Computed values

Calculations on a surface S atom (bonded to Ge, and to Ti of the adsorbate; 0.2 Å below the adsorbate-free surface's top heavy atom) beside the adsorbed product of the step S-H* + TiCl4 → S-TiCl3* + HCl on Ge(100)-(2×1), with one SH and one H on each dimer, and every SH on the same side of the row (coverage 0.78 per nm²) with PBEsol ΔSCF on r2SCAN+rVV10 geometries (remark: its lab check passed, but had no case like this; the product may have lower forms) yield a S 2p3/2 binding energy (referenced to the vacuum level of the adsorbate-free surface, calibrated to one measured line) of 166.79 eV. Calculations on the band of the antisymmetric N-H stretch of NH2 bonded to Mo and N (one mode per cell) at the reacting site after the step N2H4 → NHNH2* + H* (N2H4 dissociates at a bond to H) on O/Mo(110) (2×1), 0.5 ML in threefold hollow sites (cell covering 1.1 square nanometres) with r2SCAN+rVV10 (remark: such values missed their lab check in r2SCAN+rVV10; the product may have lower forms) yield a vibrational frequency in the harmonic approximation of 3440 1/cm, a 0→1 transition wavenumber (Morse oscillator estimate) of 3273 1/cm and an ω_harm (D in place of H) of 2542 1/cm. With HSE06, we obtain for a Ti–N defect pair (Ti_Si–N_i) in 4H-SiC (P63mc) (minimum-energy configuration at every charge state) (remark: not checked against measurements) a P_min (q = 0), lowest principal value of the elastic dipole tensor Pij (P > 0 for expansion) of 9.1 eV, a middle principal value of the elastic dipole tensor Pij at q = 0 (positive = expands the crystal) of 18.2 eV and a P1 in the 0 charge state (elastic dipole principal values ordered P1 ≥ P2 ≥ P3, positive for dilatation of the crystal) of 36.9 eV. With CCSD(T)//ωB97X-D3(BJ), we obtain for the gas-phase dissociative ionization e⁻ + AcOtBu → (CH3)3COC(O)CH2⁺ (rearranged) + H + 2 e⁻ (parent molecule: tert-butyl acetate) a thermochemical threshold Eth(0 K) of 12.12 eV. With LAK with a full core hole on r2SCAN geometries, we obtain for an O atom (neighbours Ga at 1.87 Å (which has 4 O), Ga at 1.93 Å (4 O), In at 2.13 Å (6 O); 1.46 Å from the defect) at an O vacancy (charge +2; the missing O was bonded to 1 In and 2 Ga; nearest metals Ga at 1.7 Å, In at 2.4 Å, Ga at 2.9 Å, Ga at 3.0 Å and In at 3.4 Å) in amorphous In-Ga-Zn oxide (In:Ga:Zn = 3:2:1) (1 eV broadening, energy scale calibrated to ZnO's measured peak) (remark: such values missed their lab check; a learned potential made the glass; includes a lasting rearrangement of the glass) an O K-edge XANES onset energy at σ = 0.25 Mb of 532.23 eV, an O K-edge XAS intensity-weighted average energy (IWAE, 528–548 eV) of 538.18 eV, a photon energy of the 1st of 2 absorption maxima at the oxygen K edge of 534.5 eV and an O K-edge absorption peak energy (2nd of 2 peaks) of 536.4 eV. With RPBE, we obtain for interstitial N next to a vacancy of Al in PdAl (P213) (remark: not checked against measurements) a formation energy relative to the most stable N site in the extreme Pd-rich limit, where a native defect has zero formation energy of 0.52 eV, a formation energy relative to the most stable N site in the extreme Al-rich limit, where a native defect has zero formation energy of 2.24 eV and a ΔEf relative to the most stable N site (midpoint chemical potentials) of 1.25 eV. Calculations on an O atom (neighbours Ga at 1.93 Å (which has 5 O), Zn at 1.96 Å (4 O), Zn at 2.07 Å (5 O), In at 2.30 Å (6 O)) in amorphous In-Ga-Zn oxide (In:Ga:Zn = 2:1:3) (defect-free, quenched sample 5, 1 eV broadening, energy scale calibrated to ZnO's measured peak) with r2SCAN with a full core hole (remark: such values missed their lab check; a learned potential made the glass) yield an O K-edge XANES onset energy at σ = 0.25 Mb of 532.09 eV, an O K-edge XAS intensity-weighted average energy (IWAE, 528–548 eV) of 538.68 eV, a photon energy of the 1st of 4 absorption maxima at the oxygen K edge of 534.0 eV, an O K-edge absorption peak energy (2nd of 4 peaks) of 537.5 eV, an energy of the 3rd of 4 peaks in the O K-edge XAS spectrum of 539.8 eV and an energy position of peak 4 of 4 in the O K-edge X-ray absorption near-edge structure of 543.4 eV. Calculations on N on O's site next to a vacancy of O in HfSiO4 (I41/amd) (charge +3, C1 symmetry, atom: the defect's N, with 1 O, 1 Si and 2 Hf as neighbours) with r²SCAN yield a maximum eigenvalue of the atom's 3×3 on-site Hessian block (all other atoms frozen) of 25.8 eV/Å², an on-site force constant along the intermediate principal axis (all other atoms fixed) of 17.2 eV/Å² and a smallest eigenvalue of the on-site force-constant matrix with all other atoms held fixed of 11.0 eV/Å². Calculations on the reaction SnH4(g) → SnH3* + H* (dissociative adsorption; SnH3 goes to the Sn atom and H to the Ge atom) at the two atoms of one dimer (bare Ge and bare Sn) on otherwise H-covered Ge(001)-2×1 (2.56 nm² cell) with HSE06-D3(BJ)//r2SCAN+rVV10 (remark: not checked against measurements) yield a binding energy before reaction (negative if bound) of -0.66 eV and an energy change from the separated reactants to the product, at the best site located of -1.96 eV. Calculations on a polar Pca2_1 Hf0.5Zr0.5O2(001) slab between the (110) faces of two molybdenum electrodes shorted together (8 cation planes thick, ordered alloy, bcc Mo strained to fit the film, abrupt single-domain model, polarization counted from cubic fluorite, with Hf in place of all the outermost cations at its top interface, at the top electrode) with LDA on r2SCAN+rVV10 geometries (remark: the same calculation in r2SCAN+rVV10 missed its lab check; includes any change in the interface's bonding) yield a change in electron Schottky barrier height on polarization reversal (P away from minus toward the electrode) of 0.00 eV. With collision-limit rate theory on ωB97M-V//ωB97X-D3(BJ), we obtain for the gas-phase ligand exchange Sc(Me-amd)Cp2 + AlCl3 → Sc(Me-amd)CpCl + AlCpCl2 (Me-amd: N,N'-dimethylacetamidinate) (remark: not checked against measurements; no saddle was found, and the real rate may be far lower; the pair may be trapped as a complex) an upper limit to log10 of the reaction efficiency k/k_coll at 100 °C (high-pressure limit) of -1.6, an upper limit to log10 of the reaction efficiency k/k_coll at 200 °C (high-pressure limit) of -0.9, an upper limit to log10 of the reaction efficiency k/k_coll at 300 °C (high-pressure limit) of -0.6 and an upper limit to log10 of the reaction efficiency k/k_coll at 400 °C (high-pressure limit) of -0.4. With DD-r2SCAN, we obtain for Co on Y's site in cubic Y2O3 (Ia-3) (on the Y site with 6 O neighbours at a mean 2.28 Å, net spin 3 μB at charge -1 and 2 μB at charge -2, in a metastable form at charge -1) (remark: a lower electronic state was found; one vibration describes it poorly; such values missed their lab check) a HR factor, q = -1, starting at the q = -2 geometry of 64, a ħω_eff, charge state q = -1, along the -1/-2 configuration coordinate of 22 meV, a HR factor, q = -2, starting at the q = -1 geometry of 67 and a ħω_eff, charge state q = -2, along the -1/-2 configuration coordinate of 21 meV. Calculations on the Ga primary knock-on atom (PKA) in GaP (F-43m) (E_PKA = 17.2 eV, one run, T = 0 K, 144 atoms, CN = 4 (P), initial velocity along [-1 -0.72 0.65], 11° off the PKA→bonded neighbor vector, impact parameter b = 0.5 Å to P 2.3 Å ahead) with RPBE on r2SCAN geometries (remark: not checked against measurements) yield a stored energy E_stored of the displacement damage after structural relaxation of 2.78 eV. With HSE06-D3(BJ)//r2SCAN+rVV10, we obtain for the etch step (*O)3Si(OCH3) + HF(g) + NH3(g) → (*O)2SiF(OCH3) + *OH + NH3(g) (HF breaking the Si-O back bond, with NH3 as the proton's relay) on α-cristobalite SiO2(101) with a surface OCH3 density of 4.9 nm⁻² (computational cell spanning 1.63 nm² in the surface plane) (remark: not checked against measurements; a better way to the gas may need less) a desorption energy of the gas-phase product of 0.54 eV. Calculations on P migration along the Σ5 (310)[001] symmetric tilt grain boundary in fcc Ir with PBEsol (remark: the same calculation in r2SCAN missed its lab check) yield a Q along [001] (formation + migration) of 1.77 eV, a Q along [1-30] (formation + migration) of 1.80 eV, a minimum activation energy over directions, referenced to bulk diffusion of -0.81 eV and an activation energy in the easiest direction minus the bulk value, plus the segregation energy of -3.07 eV. With r²SCAN, we obtain for an In atom (bonded to 6 O; 3.58 Å from the defect) at interstitial H (charge -1; as a hydroxyl; nearest metals In at 2.5 Å, In at 2.6 Å, In at 2.8 Å, In at 2.9 Å and In at 3.3 Å) in non-crystalline In2O3 (remark: such values missed their lab check, which had only other elements; a learned potential made the glass; it may ionize in a larger cell; metals trap two of the electrons, and in HSE06 such forms are almost never as stable as charge +1) a nuclear quadrupole interaction constant C_Q(¹¹⁵In) of 84 MHz and an asymmetry parameter η of the electric field gradient tensor of 0.88. With HISS, we obtain for a Mn–vacancy defect pair (Mn_Ga–v_N) in wurtzite GaN (N↑ − N↓ equivalent to 5 μB at q = 0 and 4 μB at q = -1) (remark: this method missed its lab check) a (0/-1) defect level above the top of the valence band of 3.63 eV and a (0/-1) defect level below the bottom of the conduction band of 0.43 eV. Calculations on a random distribution of silicon vacancies in V3Si (Pm-3n) (6.2 defects per 100 total sites or 25% of Si sites, initial moments parallel, no phonons, isotropic average, spin-up and spin-down conductivities summed) with r2SCAN + Kubo-Greenwood on PBEsol geometries (remark: spin mixing could raise it; some moments ended antiparallel, which may not be the lowest order; many defects may have changed form on relaxing; this functional tends to overestimate metals' moments) yield an electrical resistivity in the T → 0 limit of 105 μΩ cm and a ρ_res/c (c = defect concentration) of 17 μΩ cm per % of sites. Calculations on ring-closed CH2CH2CH2CH2CH2 adsorbed on the silicon-terminated (110) face of Mo5Si3 with detailed balance with unit sticking on optB88-vdW//rev-vdW-DF2 (remark: the same calculation in rev-vdW-DF2 missed its lab check on binding energies) yield a log₁₀ of the desorption rate coefficient in s⁻¹ at 200 °C of 10.3, a log₁₀ of the desorption rate coefficient in s⁻¹ at 300 °C of 11.1 and a log₁₀ of the desorption rate coefficient in s⁻¹ at 400 °C of 11.7. With HSE06, we obtain for C on Si's site near the interface of nitrided SiO2 on the polar faces of 4H-SiC (1.1 Å into the 4H-SiC from interface 2, the C face, (000-1), of 4H-SiC against nitrided SiO2, at a site bonded to 2 C + 2 N) (remark: one site in one model; its rebonding leaves an atom further out short of a bond) a total spin magnetisation in charge state +2 of 0.00 μB, a length of the shortest bond formed by the C atom, with N, charge state +2 of 1.250 Å and an atomic charge of C in the intrinsic atomic orbital basis, charge state +2 of 0.22 e. With rev-vdW-DF2, we obtain for the SiHF2* → SiHF* + F* step on ZrSi2(021) with Si termination and axes c < a < b a d(Si–F) at the transition state for the bond being cleaved of 2.52 Å, an imaginary frequency of the transition state (magnitude, rigid slab) of 169 1/cm, a Bader charge on the adsorbate in the transition state (net) of -0.94 e and a ZPE correction to Ea,fwd of -0.05 eV. Calculations on C substituting for Si in an off-center position in RhSi (P213) with RPBE (remark: not checked against measurements) yield a formation energy relative to the most stable C site in the extreme Si-rich limit, where a native defect has zero formation energy of 1.65 eV. With ωB97M-V//ωB97X-D3(BJ), we obtain for an intermediate of the gas-phase protolysis Ti(N(CH3)2)3Cp + HI → Ti(N(CH3)2)2CpI + HN(CH3)2 (2S + 1 = 1, sole reacting bonds: old Ti-N, new H-N) (remark: not checked against measurements) an enthalpy change from the free reactants at 298 K of -112.1 kJ/mol. With HSE06 ΔSCF, we obtain for an added Al atom (bonded to 4 O at 1.75 to 1.85 Å; 0.9 Å into the orthorhombic Hf0.5Zr0.5O2 from the interface) at an O vacancy with 2 Al in place of Zr and Hf beside it (charge 0; 1.2 Å into the orthorhombic Hf0.5Zr0.5O2 from the interface) in a stack of orthorhombic Hf0.5Zr0.5O2(100) slab supported on non-crystalline SiO2 (remark: atoms' shifts narrowly missed their lab check; one small model of the interface; the alloy is an ordered stand-in) a core-level Al 2p binding energy (from the valence band maximum of orthorhombic Hf0.5Zr0.5O2, calibrated to one measured line) of 71.79 eV.